Computed values

Formula & Symmetry & Case & Functional & Remark & Result \\
\hline
NaBa3Ta2O9 & P-3m1 & F substituting for O (next to 2 Ta), 1 in 18 & r2SCAN & doubtful & near-Fermi-level density of states (DOS, window half-width ≈ 0.4 eV) 0.442 states/eV per atom \\
ThCo9Si2 & I41/amd & Al substituting for Co (10-fold site), 1 in 18 & r2SCAN & - & near-Fermi-level density of states (DOS, window half-width ≈ 0.4 eV) 0.915 states/eV per atom; spin polarisation of the electronic states near the Fermi level -44.75 %; net magnetic moment of the simulation cell (spin only) 21.95 μB; largest single-site spin moment (m_max) 1.603 μB \\
PdCu₅ & Cmmm, no. 65 & Pt_Cu (site 1 of 3), 1 in 30 & HSE06 & - & near-Fermi-level density of states (DOS, window half-width ≈ 0.4 eV) 0.230 states/eV per atom \\
IrRh₂Al₈ & P1, no. 1 & Nᵢ⁰, 33-atom cell & PBEsol & - & near-Fermi-level density of states (DOS, window half-width ≈ 0.4 eV) 0.301 states/eV per atom \\
Mo₅RuPtAl & Pmm2, no. 25 & Ag_Pt, 1 in 4 & HSE12s & - & near-Fermi-level density of states (DOS, window half-width ≈ 0.4 eV) 0.439 states/eV per atom \\
LaYAgCu & P4mm, no. 99 & Cd_Cu, 1 in 8 & vdW-DF2 & - & near-Fermi-level density of states (DOS, window half-width ≈ 0.4 eV) 0.968 states/eV per atom \\
Nb₃Au & Pm-3n, no. 223 & - & AM05 & - & near-Fermi-level density of states (DOS, window half-width ≈ 0.4 eV) 1.182 states/eV per atom \\
TiRuPtAl & P4mm & - & r2SCAN+SOC & - & near-Fermi-level density of states (DOS, window half-width ≈ 0.4 eV) 0.521 states/eV per atom \\
Ti2NbB4 & Immm & neutral Nb vacancy, 35-atom cell & r2SCAN & - & near-Fermi-level density of states (DOS, window half-width ≈ 0.4 eV) 0.371 states/eV per atom \\
La5YIn6 & Immm & - & r2SCAN+D3(BJ)+SOC & - & near-Fermi-level density of states (DOS, window half-width ≈ 0.4 eV) 0.616 states/eV per atom \\
Ag₁₄InSn & P4/mmm, no. 123 & V_Ag⁰ (site 1 of 5), 32-atom cell & r2SCAN & - & near-Fermi-level density of states (DOS, window half-width ≈ 0.4 eV) 0.290 states/eV per atom \\
Ca₂Ag₈BiSb & P-4m2, no. 115 & - & OFR2 & - & near-Fermi-level density of states (DOS, window half-width ≈ 0.4 eV) 0.340 states/eV per atom; mixing energy relative to CaAg₄Bi and CaAg₄Sb in the F-43m structure -1.085 meV/atom \\
A15 V₃Pd & Pm-3n, no. 223 & Ca_V, 8.33% Ca & r2SCAN & - & near-Fermi-level density of states (DOS, window half-width ≈ 0.4 eV) 1.126 states/eV per atom \\
MnAl6 & Cmcm & Bi substituting for Al (site 2 of 3), 1 in 24 & PBEsol & - & near-Fermi-level density of states (DOS, window half-width ≈ 0.4 eV) 0.363 states/eV per atom \\
Ba4Ni4SiGe7 & Cm & - & r2SCAN & - & near-Fermi-level density of states (DOS, window half-width ≈ 0.4 eV) 0.572 states/eV per atom; shear modulus (VRH average) 35.14 GPa; polycrystalline Young's modulus (Hill) 90.18 GPa; maximum zone-centre phonon frequency ω_max of the modelled cell 283.5 cm-1; Voigt-Reuss-Hill Poisson ratio ν_VRH 0.283; polycrystalline longitudinal elastic wave velocity v_l 4.280 km/s \\
ThPo₂Br₂ & C2/m, no. 12 & - & N12 & doubtful & near-Fermi-level density of states (DOS, window half-width ≈ 0.4 eV) 0.191 states/eV per atom \\